r2SCAN+rVV10 predicts that FeTiTe₃ [P2₁/m] has a G of 14.9 GPa, a Young's modulus of 37.3 GPa, a lateral contraction ratio ν of 0.25, a crystal density of 5.96 g/cm3, a bulk modulus (K) of 24.0 GPa and a universal anisotropy of 1.3.

r²SCAN gives La₂NiGe₃ [P6/mmm] a G of 60.0 GPa, a Young's modulus of 146 GPa, a lateral contraction ratio ν of 0.22, a crystal density of 6.90 g/cm3, a bulk modulus (K) of 85.8 GPa and a universal anisotropy of 0.10.

r²SCAN gives HfTaB₄ [P6/mmm] a G of 236 GPa, a Young's modulus of 554 GPa, a lateral contraction ratio ν of 0.18, a crystal density of 11.8 g/cm3, a bulk modulus (K) of 285 GPa and a universal anisotropy of 0.17.

r2SCAN+rVV10 predicts that Ba₈AsN₄ [C2/m] has a G of 6.3 GPa, a Young's modulus of 17.4 GPa, a lateral contraction ratio ν of 0.39, a crystal density of 4.78 g/cm3, a bulk modulus (K) of 26.2 GPa and a universal anisotropy of 14.

r²SCAN predicts that Rh2MnIn [Fm-3m] has a G of 79.2 GPa, a Young's modulus of 206 GPa, a lateral contraction ratio ν of 0.30, a crystal density of 10.2 g/cm3, a bulk modulus (K) of 174 GPa and a universal anisotropy of 0.55.

r2SCAN+U predicts that chromium trifluoride [P4/mbm] has a G of 54.8 GPa, a Young's modulus of 133 GPa, a lateral contraction ratio ν of 0.21, a crystal density of 3.45 g/cm3, a bulk modulus (K) of 73.2 GPa and a universal anisotropy of 3.7. In experiments on CrF3 (R-3c), the bulk modulus is 29.2 GPa. In experiments on CrF3 (rhombohedral, R-3c), the density is 3.8 g/cm³.

r²SCAN gives LiCaSi2 [Pnma] a G of 38.5 GPa, a Young's modulus of 92.2 GPa, a lateral contraction ratio ν of 0.20, a crystal density of 2.13 g/cm3, a bulk modulus (K) of 48.4 GPa and a universal anisotropy of 0.57.

r2SCAN+rVV10 predicts that C₄H₄BrN₂O₃Rb [P2₁/c] has a G of 8.8 GPa, a Young's modulus of 22.6 GPa, a lateral contraction ratio ν of 0.28, a crystal density of 2.53 g/cm3, a bulk modulus (K) of 15.3 GPa and a universal anisotropy of 1.2.

r²SCAN predicts that Y₄ScRh₅ [P4/mmm] has a G of 38.1 GPa, a Young's modulus of 103 GPa, a lateral contraction ratio ν of 0.36, a crystal density of 7.90 g/cm3, a bulk modulus (K) of 122 GPa and a universal anisotropy of 0.05.

r²SCAN gives SrLaN₂ [C2/m] a G of 35.4 GPa, a Young's modulus of 86.0 GPa, a lateral contraction ratio ν of 0.21, a crystal density of 5.32 g/cm3, a bulk modulus (K) of 42.8 GPa and a universal anisotropy of 2.0.

r2SCAN+rVV10 predicts that LaAgBiSb [P4/nmm] has a G of 34.9 GPa, a Young's modulus of 88.9 GPa, a lateral contraction ratio ν of 0.27, a crystal density of 8.77 g/cm3, a bulk modulus (K) of 63.8 GPa and a universal anisotropy of 0.36.

r2SCAN+U predicts that La₂BiNiO₆ [P2₁/c] has a G of 51.4 GPa, a Young's modulus of 138 GPa, a lateral contraction ratio ν of 0.34, a crystal density of 7.63 g/cm3, a bulk modulus (K) of 141 GPa and a universal anisotropy of 0.20.

r²SCAN predicts that Sc2Mg5Al [Amm2] has a G of 28.2 GPa, a Young's modulus of 71.6 GPa, a lateral contraction ratio ν of 0.27, a crystal density of 2.30 g/cm3, a bulk modulus (K) of 51.8 GPa and a universal anisotropy of 0.60.

r²SCAN gives Sc8Ag2Zn [C2/m] a G of 38.0 GPa, a Young's modulus of 96.6 GPa, a lateral contraction ratio ν of 0.27, a crystal density of 4.39 g/cm3, a bulk modulus (K) of 70.2 GPa and a universal anisotropy of 0.31.

r²SCAN predicts that TaFe₄ [I4/m] has a G of 66.1 GPa, a Young's modulus of 177 GPa, a lateral contraction ratio ν of 0.34, a crystal density of 10.5 g/cm3, a bulk modulus (K) of 181 GPa and a universal anisotropy of 0.23.

r2SCAN+U predicts that Ba₂Mg₂MnF₁₀ [C2/m] has a G of 27.1 GPa, a Young's modulus of 72.2 GPa, a lateral contraction ratio ν of 0.33, a crystal density of 4.57 g/cm3, a bulk modulus (K) of 70.2 GPa and a universal anisotropy of 1.1.

r2SCAN+U gives Cs₂Ni₂Mo₃O₁₂ [P2₁3] a G of 32.1 GPa, a Young's modulus of 79.4 GPa, a lateral contraction ratio ν of 0.23, a crystal density of 4.58 g/cm3, a bulk modulus (K) of 49.8 GPa and a universal anisotropy of 0.07.

r²SCAN gives Ba₃Ga₂GeSi [Imm2] a G of 24.3 GPa, a Young's modulus of 59.9 GPa, a lateral contraction ratio ν of 0.23, a crystal density of 5.00 g/cm3, a bulk modulus (K) of 37.1 GPa and a universal anisotropy of 0.55.

r²SCAN predicts that Ba₄InGe₃ [Pmm2] has a G of 18.9 GPa, a Young's modulus of 47.0 GPa, a lateral contraction ratio ν of 0.24, a crystal density of 5.19 g/cm3, a bulk modulus (K) of 30.0 GPa and a universal anisotropy of 0.64.

r²SCAN gives potassium tetrasilicate [P1̄] a G of 18.6 GPa, a Young's modulus of 44.4 GPa, a lateral contraction ratio ν of 0.19, a crystal density of 2.35 g/cm3, a bulk modulus (K) of 23.5 GPa and a universal anisotropy of 0.93. In experiments on K2Si4O9 (amorphous), the shear modulus is 19.35 GPa and the Young's modulus is 48 GPa. In experiments on K2Si4O9 (phase not stated), the density is 2.335 g/cm³.

r²SCAN gives ScCo₄Ga₈ [I4/mmm] a G of 71.1 GPa, a Young's modulus of 179 GPa, a lateral contraction ratio ν of 0.26, a crystal density of 7.81 g/cm3, a bulk modulus (K) of 125 GPa and a universal anisotropy of 0.04.

r²SCAN predicts that Ir₃Cu₂ [R3̄m] has a G of 130 GPa, a Young's modulus of 337 GPa, a lateral contraction ratio ν of 0.30, a crystal density of 17.5 g/cm3, a bulk modulus (K) of 276 GPa and a universal anisotropy of 0.79.

r²SCAN gives La4RuPd2 [C2/m] a G of 16.8 GPa, a Young's modulus of 45.5 GPa, a lateral contraction ratio ν of 0.35, a crystal density of 7.31 g/cm3, a bulk modulus (K) of 50.1 GPa and a universal anisotropy of 1.1.

r²SCAN gives Y₅Nb₂O₁₂ [C2/m] a G of 72.6 GPa, a Young's modulus of 189 GPa, a lateral contraction ratio ν of 0.30, a crystal density of 5.35 g/cm3, a bulk modulus (K) of 161 GPa and a universal anisotropy of 0.23.

r2SCAN+rVV10 predicts that C7H14INaO6 [C2221] has a G of 4.6 GPa, a Young's modulus of 12.4 GPa, a lateral contraction ratio ν of 0.34, a crystal density of 1.94 g/cm3, a bulk modulus (K) of 11.3 GPa and a universal anisotropy of 2.0.

r²SCAN gives Sc₃Hf₂TiN₆ [C2/m] a G of 185 GPa, a Young's modulus of 443 GPa, a lateral contraction ratio ν of 0.20, a crystal density of 7.76 g/cm3, a bulk modulus (K) of 244 GPa and a universal anisotropy of 0.01.

r²SCAN gives BaHfV₂O₈ [P3̄m1] a G of 31.2 GPa, a Young's modulus of 81.6 GPa, a lateral contraction ratio ν of 0.31, a crystal density of 4.55 g/cm3, a bulk modulus (K) of 69.2 GPa and a universal anisotropy of 0.89.

r²SCAN predicts that Y₃Co₂Ge₃ [Cmcm] has a G of 66.4 GPa, a Young's modulus of 163 GPa, a lateral contraction ratio ν of 0.22, a crystal density of 6.54 g/cm3, a bulk modulus (K) of 97.5 GPa and a universal anisotropy of 0.09.

r²SCAN gives ScVFe₂ [P4/mmm] a G of 55.9 GPa, a Young's modulus of 140 GPa, a lateral contraction ratio ν of 0.25, a crystal density of 5.92 g/cm3, a bulk modulus (K) of 95.3 GPa and a universal anisotropy of 0.03.

r2SCAN+rVV10 predicts that CaSn4Te5 [Immm] has a G of 28.4 GPa, a Young's modulus of 70.7 GPa, a lateral contraction ratio ν of 0.24, a crystal density of 6.00 g/cm3, a bulk modulus (K) of 45.9 GPa and a universal anisotropy of 2.5.

r2SCAN+rVV10 gives In₄Sb₃P [Pmm2] a G of 24.5 GPa, a Young's modulus of 63.2 GPa, a lateral contraction ratio ν of 0.29, a crystal density of 5.52 g/cm3, a bulk modulus (K) of 50.4 GPa and a universal anisotropy of 0.60.

r²SCAN gives Ca₃Ni₂Pt₇ [R3̄m] a G of 66.0 GPa, a Young's modulus of 173 GPa, a lateral contraction ratio ν of 0.31, a crystal density of 12.6 g/cm3, a bulk modulus (K) of 153 GPa and a universal anisotropy of 0.41.